DFT results

(101) surface of α-cristobalite SiO2 with a single-silanol density of 4.9 nm⁻², O atom (in CH3AlClO3; bonded to O and C; accepting an H bond from O) of the adsorbed product of the step O-AlMeCl* + O3 → O-AlCl(CH2-OOOH)* (earlier: AlMe2Cl monomer binds at O-H and loses Me as CH4), adsorbed at an areal density of 0.61/nm²; r2SCAN on r2SCAN+rVV10 geometries (remark: the product may have lower forms); net Bader charge of the oxygen atom in the ground state: -0.54 e; Bader charge of O with the core hole (hole charge included): -0.30 e; extra electrons in the adsorbate's Bader volumes with the core hole relative to the ground state (overestimate of charge transfer): 0.12
monoclinic HfO2 [P21/c], Al on Hf's site next to interstitial Cu, charge 0; r2SCAN meta-GGA; mean Bader charge per atom for 2 O atoms lying 1.7 Å from the defect center: -1.40 e; Bader charge of one O atom 2.0 Å from the defect center: -1.33 e; Bader charge on a single O atom at 2.6 Å from the defect centre, the lower of 2 distinct values there: -1.44 e; Bader charge of one O atom 2.6 Å from the defect center (higher value of the 2 types at that distance): -1.31 e; mean Bader charge per atom for 2 O atoms lying 2.8 Å from the defect center: -1.44 e; Bader charge of one O atom 3.0 Å from the defect center: -1.31 e